Computed values

formula, symmetry, case, theory, remark, result
MnCoS2, #164, -, DFT-PBE, doubtful, mean Fermi velocity ⟨v_F⟩ 3.191 10⁵ m/s
In2CO, #160, -, DFT (r2SCAN), -, density of states within about 0.2 eV of the Fermi energy 0.190 states/eV per atom
ZrSnS4, #10, "ultrathin sheet, 3L", r²SCAN+D3(BJ), -, calculated direct band gap 1.232 eV
zirconium silicate (ZrSiO4), -, "(001)-cut slab, ≈8 Å thick, O → Se substitution at the outermost O sites", HSE06@PBE, -, ionization potential 5.0 eV
(110)-oriented CoAgAl2 surface, #99, slab thickness = 4.5 Å, DFT-PBEsol, -, mean nearest-neighbour distance 2.449 Å; extent of the slab's atomic coordinates along the surface normal 2.500 Å; shortest interatomic distance d_min 2.349 Å
CdZn5S6, #156, "As-on-S substitution (AsS) (site 2 of 6), on 1 of 18 sublattice sites", DFT (r2SCAN), -, unit-cell parameter a 3.853 Å; cell parameter along the c axis 19.21 Å; average distance from the dopant site to its 4 nearest neighbors 2.441 Å; lattice volume change on a per-atom basis 0.626 %
TlBPAs, R3m, "Ge substituting for As, 25% Ge", PBE+D3(BJ), -, density of states within about 0.4 eV of the Fermi energy 0.175 states/eV per atom
Ti2CuAl, #47, -, DFT-PBEsol, -, density of states within about 0.2 eV of the Fermi energy 1.021 states/eV per atom